Computed values

Calculations on HgMgTe3Zn (Imm2, no. 44) ((001) in-plane biaxial strain of -2%) with PBE0@PBE yield a calculated band gap of 2.14 eV.